Calculated properties

vacuum-separated HfO<sub>2</sub> (001) slab containing 6 cation planes and constructed from the non-centrosymmetric orthorhombic structure (space group Pca2_1), polar axis c, with 1 × (O replaced by 2 Cl) on each face per 26 Å² cell, faces named by its polarization as cut
functional: r2SCAN+rVV10
remark: not checked against measurements; the film left that phase as it relaxed, and what it became depends on the search
area-normalized excess energy ΔE/2A (average of both faces, relative to the crystal and free HCl and H<sub>2</sub>O at 0 K): 1.330 J m⁻²
total energy referenced to the monoclinic (P21/c) bulk crystal and isolated HCl and H<sub>2</sub>O at T = 0 K: 407.2 meV per cation
difference in vacuum energy level, positively poled face minus negatively poled face: -0.11 eV

a free-standing (111) film of 5 cation layers cut from polar orthorhombic (Pca21) ZrO2, polar axis c, with 3 HCl taken up on each face per 46 Å² cell
functional: PBEsol on r2SCAN+rVV10 geometries
remark: not checked against measurements; includes the effect of the field from its faces' net charge; it may have no barrier to the lower form; only metastable
slab energy in excess of the bulk crystal and free HCl at 0 K, divided by the total area of both surfaces: -0.076 J m⁻²
E − E<sub>ref</sub> (ref.: bulk monoclinic P21/c with isolated HCl at 0 K): 30.5 meV per cation
ΔE<sub>ads</sub> per HCl vs. the bare slab (exothermic if negative): -1.302 eV

a free-standing (001) film of 6 cation layers cut from polar orthorhombic (Pca21) Hf0.5Zr0.5O2, polar axis c, Hf and Zr in alternate planes, at -3% biaxial strain, bare, faces named by its polarization as cut
functional: HSE06 on r2SCAN+rVV10 geometries
remark: not checked against measurements; the film left that phase as it relaxed, and what it became depends on the search
surface excess energy per unit area, averaged over both sides and referenced to the equally strained crystal: 1.300 J m⁻²
energy relative to the unstrained bulk monoclinic (P21/c) phase: 497.7 meV per cation
difference in vacuum energy level, positively poled face minus negatively poled face: 0.00 eV